1. CoPdZn6 (P4/mmm), under 20 GPa: LDA (VWN) DOS within ~0.2 eV of EF 0.455 states/eV per atom
2. SnGe12Si (R3m): DFT-LDA calculated energy gap 0.00 eV